According to r2SCAN with spin–orbit coupling, holes in TlAgI2 (space group I4/mcm) has a Seebeck coefficient at 900 K (doping 1e+18 per cm³) of 760 μV/K, a Seebeck coefficient at 900 K (doping 1e+19 per cm³) of 563 μV/K, a Seebeck coefficient at 900 K (doping 1e+20 per cm³) of 366 μV/K and a Seebeck coefficient at 900 K (doping 1e+21 per cm³) of 178 μV/K. According to DFT-r2SCAN, NiIn2 (space group Fm-3m) has a highest phonon energy of 24 meV. At the r2SCAN+rVV10 level, ordered NiPSe1.5S1.5 (space group P1) (evaluated at temperature T = 300 K) shows a frequency below which heat is carried in 100 nm grains (50%) of 57 cm-1 and a frequency below which heat is carried in 100 nm grains (90%) of 90 cm-1. At the r2SCAN with spin–orbit coupling level, holes in Cu2MgSnSe4 (space group P-42m) (remark: The undoped crystal's own electrons and holes change the coefficient by 10 μV/K or more up to 10²⁰ per cm³ at 300 K, up to 10²¹ at 600 K and up to 10²¹ at 900 K, and the second set's often at heavier doping and lower temperature too. Those values, of which some even have their sign reversed, hang on the overlap, and on giving electrons and holes the same relaxation time. r2SCAN can close a real gap. HSE06 gives these bands a gap of 0.40 eV) shows a highest power factor over relaxation time (300 K) of 14 ×10¹⁰ W/(m K² s), a highest power factor over relaxation time (600 K) of 39 ×10¹⁰ W/(m K² s) and a highest power factor over relaxation time (900 K) of 54 ×10¹⁰ W/(m K² s).